When the complex formed by a Sr-for-Hf substitution and a N-for-O substitution in monoclinic hafnium dioxide is calculated with PBE0 (remark: N_O–Sr_Hf(0) has rearranged away from the named sites; the host may rearrange around N_O–Sr_Hf(0)), the binding energy (positive means attraction) for N_O²⁺ + Sr_Hf²⁻ ⇌ (N_O-Sr_Hf)⁰ is 1.59 eV. When the complex formed by the H interstitial and the H interstitial in α-quartz silicon(IV) oxide is calculated with hybrid DFT (HSE06) (remark: the host may rearrange around H_i–H_i(-2)), the binding energy (positive means attraction) for Hᵢ⁻ + Hᵢ⁻ ⇌ (Hᵢ-Hᵢ)²⁻ is -0.63 eV. When Al on Si's site next to N on O's site in HfSiO4 [I41/amd] is calculated with hybrid DFT (HSE06) (remark: Al_Si–N_O(+4) has rearranged away from the named sites; N_O(+5) may not be converged; the host may rearrange around N_O(+5)), the binding energy (positive means attraction) for Al_Si⁻ + N_O⁵⁺ ⇌ (Al_Si-N_O)⁴⁺ is 4.43 eV. When the complex formed by a F-for-O substitution and a F-for-O substitution in bromellite (beryllium monoxide) is calculated with hybrid DFT (HSE06) (remark: F_O–F_O(-4) may not be converged; the host may rearrange around F_O–F_O(-4); some electrons of F_O(-3) may be the host's own), the binding energy (positive means attraction) for EF at the CBM is -0.12 eV. We ran DFT (r2SCAN) on B on Ge's site next to P on Ge's site in diamond-cubic Ge [Fd-3m] and found that its binding energy (positive means attraction) for B_Ge⁻ + P_Ge⁺ ⇌ (B_Ge-P_Ge)⁰ is 0.21 eV. We ran DFT (r2SCAN) on the complex formed by the H interstitial and a C-for-As substitution in zinc blende boron monoarsenide and found that its binding energy (positive means attraction) for C_As⁻ + Hᵢ⁺ ⇌ (C_As-Hᵢ)⁰ is 1.91 eV and its binding energy (positive means attraction) for C_As⁻ + Hᵢ⁰ ⇌ (C_As-Hᵢ)⁻ is 1.40 eV. When the complex formed by an Y-for-Ti substitution and a Mg-for-Ti substitution in anatase titanium(IV) oxide [I4₁/amd] is calculated with DFT (r2SCAN) (remark: the host may rearrange around Mg_Ti–Y_Ti(0)), the binding energy (positive means attraction) for Mg_Ti⁰ + Y_Ti⁰ ⇌ (Mg_Ti-Y_Ti)⁰ is 0.96 eV. When Ga on Al's site next to Zr on Al's site in wurtzite AlN [P63mc] is calculated with PBE0, the binding energy (positive means attraction) for Ga_Al⁰ + Zr_Al⁺ ⇌ (Ga_Al-Zr_Al)⁺ is 0.02 eV, the binding energy (positive means attraction) for Ga_Al⁰ + Zr_Al⁰ ⇌ (Ga_Al-Zr_Al)⁰ is -0.01 eV and the binding energy (positive means attraction) for Ga_Al⁰ + Zr_Al⁻ ⇌ (Ga_Al-Zr_Al)⁻ is -0.04 eV. When the complex formed by an Y-for-Hf substitution and a Ta-for-Hf substitution in hafnium zirconate (HfZrO₄) [Pc] (an ordered alloy) is calculated with DFT (r2SCAN) (remark: some electrons of Ta_Hf–Y_Hf(-5) may be the host's own; Ta_Hf–Y_Hf(-5) may not be converged; some electrons of Ta_Hf(-4) may be the host's own), the binding energy (positive means attraction) for Ta_Hf⁴⁻ + Y_Hf⁻ ⇌ (Ta_Hf-Y_Hf)⁵⁻ is -0.32 eV. We ran hybrid DFT (HSE06) on the complex formed by a Cd-for-Ga substitution and an Al-for-Ga substitution in wurtzite gallium mononitride [P6₃mc] and found that its binding energy (positive means attraction) for EF at the VBM is 0.05 eV, its binding energy (positive means attraction) for EF at midgap is 0.06 eV, its binding energy (positive means attraction) for EF at the CBM is 0.06 eV and its binding energy (positive means attraction) for neutral defects is 0.05 eV. When the complex formed by a Hf-for-Si substitution and a Hf-for-Si substitution in beta-trisilicon tetranitride [P6₃/m] is calculated with hybrid DFT (HSE06) (remark: some electrons of Hf_Si–Hf_Si(-3) may be the host's own; some electrons of Hf_Si(-2) may be the host's own), the binding energy (positive means attraction) for EF at the CBM is -0.76 eV. When the complex formed by a W-for-In substitution and a Sn-for-In substitution in indium gallium zinc oxide (InGaZnO₄) [P2/m] (an ordered alloy) is calculated with DFT (r2SCAN), the binding energy (positive means attraction) for Sn_In⁺ + W_In²⁺ ⇌ (Sn_In-W_In)³⁺ is -0.72 eV and the binding energy (positive means attraction) for Sn_In⁺ + W_In⁺ ⇌ (Sn_In-W_In)²⁺ is -0.35 eV.